First-principles data

Compound	Case	Method	Remark	Work function of the uncoated surface [eV]
bare (111)-oriented iridium surface	ordered monolayer of the alcohol C4H10O (R-OH → RO* + ½ H2, R = butyl), packing density 4.49 molecules/nm², 2 per supercell	optB88-vdW on rev-vdW-DF2 geometries	not checked against measurements; noisy by about 0.05 eV	5.77
clean β-Mo2N(001)	ordered monolayer of the carboxylic acid C5H10O2 (R-COOH → RCOO* + ½ H2, R = butyl), packing density 3.69 molecules/nm², 2 per supercell	BEEF-vdW on rev-vdW-DF2 geometries	not checked against measurements; r2SCAN+rVV10's magnetism here may be an artefact	4.06
bare (111)-oriented silver surface	ordered monolayer of the carboxylic acid C7H6O2 (R-COOH → RCOO* + ½ H2, R = phenyl), packing density 3.97 molecules/nm², 2 per supercell	optB88-vdW on rev-vdW-DF2 geometries	not checked against measurements; noisy by about 0.05 eV	4.80
clean (100) facet of ZrN	ordered monolayer of the thiol C12H26S (R-SH → RS* + ½ H2, R = dodecyl), packing density 4.77 molecules/nm², 1 per supercell	optB88-vdW on rev-vdW-DF2 geometries	not checked against measurements; noisy by about 0.05 eV	2.71
bare Ta(110)	ordered monolayer of the alkyne C20H38 (R-C≡CH → RCC* + ½ H2, R = octadecyl), 5.21 molecules per nm², 2 per cell	optB88-vdW on rev-vdW-DF2 geometries	not checked against measurements; noisy by about 0.05 eV	4.99
bare (111)-oriented aluminum surface	ordered monolayer of the phosphonic acid C8H19O3P (R-PO(OH)2 → RPO3* + H2, R = octyl), packing density 3.63 molecules/nm², 1 per supercell	BEEF-vdW on rev-vdW-DF2 geometries	not checked against measurements	4.28
bare (110)-oriented niobium surface	ordered monolayer of the carboxylic acid C13H26O2 (R-COOH → RCOO* + ½ H2, R = dodecyl), packing density 4.34 molecules/nm², 1 per supercell	r²SCAN+rVV10 on rev-vdW-DF2 geometries	not checked against measurements	4.67
bare Ti(0001)	ordered monolayer of the thiol C12H26S (R-SH → RS* + ½ H2, R = dodecyl), 3.85 molecules per nm², 2 per cell	rev-vdW-DF2	not checked against measurements; r2SCAN+rVV10's magnetism here may be an artefact	4.56
bare (100)-oriented copper surface	ordered monolayer of the amine C6H7N (R-NH2 → RNH2*, R = phenyl), packing density 3.94 molecules/nm², 2 per supercell	BEEF-vdW on rev-vdW-DF2 geometries	not checked against measurements	4.74
bare (0001)-oriented cobalt surface	ordered monolayer of the thiol C12H10S (R-SH → RS* + ½ H2, R = biphenyl-4-yl), packing density 3.81 molecules/nm², 2 per supercell	optB88-vdW on rev-vdW-DF2 geometries	not checked against measurements; noisy by about 0.05 eV	5.23
bare (111)-oriented platinum surface	ordered monolayer of the carboxylic acid C12H22O2 (R-COOH → RCOO* + ½ H2, R = undec-10-enyl), packing density 4.28 molecules/nm², 2 per supercell	optB88-vdW on rev-vdW-DF2 geometries	not checked against measurements; noisy by about 0.05 eV	6.00
adsorbate-free W2N(001) (tetragonal, β-Mo2N prototype)	ordered monolayer of the carboxylic acid C5H10O2 (R-COOH → RCOO* + ½ H2, R = butyl), packing density 5.46 molecules/nm², 1 per supercell	r²SCAN+rVV10 on rev-vdW-DF2 geometries	not checked against measurements	3.92